First-principles data

mBEEF run on ZrLa2MgO6 (R3, no. 146) (remark: doubtful) finished: orientationally averaged effective hole mass (harmonic average) = 1.342 mₑ
r²SCAN+D3(BJ)-ATM run on Zr2BiNaO6 (R3, no. 146) finished: low-frequency dielectric constant = 33.3